Calculated properties

Formula  Functional  Remark  Activation enthalpy at 298 K (one step) [kJ/mol]  Gibbs energy of activation at 298 K and 1 bar (one step) [kJ/mol]  Gibbs energy of activation at 500 K and 1 bar (one step) [kJ/mol]  Gibbs energy of activation at 700 K and 1 bar (one step) [kJ/mol]
gas-phase reaction GeCl3(NHMe) → GeHCl3 + HN=CH2  ωB97M-V//PBE0-D3(BJ)  not checked against measurements  318.4  322  324  327